DFT results

Formula & Space group & System & Method & Remark & Result \\
\hline
intermetallic NiSnBi & - & thin (11-20)-oriented layer, slab thickness of about 8 Å, surface indexed in the ordered cell & HISS & doubtful & work function 4.55 eV \\
orthorhombic sodium indium oxide (Na₅InO₄) & Pmmn, orthorhombic & (001) face, 10.9 Å thick film & PBEsol & - & surface energy 0.75 J/m2 \\
hexagonal manganese aluminum silicide (MnAl₆Si₂) & P-62m, hexagonal & - & r2SCAN & - & density of states within about 0.2 eV of the Fermi level 0.281 states/eV per atom; shear modulus (Hill average) 61.61 GPa; Young's modulus (Hill average) 154.3 GPa; elastic constant C11 205.7 GPa; elastic constant C12 67.91 GPa; elastic constant C13 70.38 GPa \\
Nb2Pd9Sb & P4/mmm & neutral C interstitial, 24-atom cell & PBEsol & - & density of states within about 0.4 eV of the Fermi level 0.654 states/eV per atom \\